First-principles data

At the r²SCAN+D3(BJ) level, monoclinic InB$_{7}$N$_{8}$ in Cm shows a mean distance from the In site to its 3 nearest neighbours of 2.125 Å.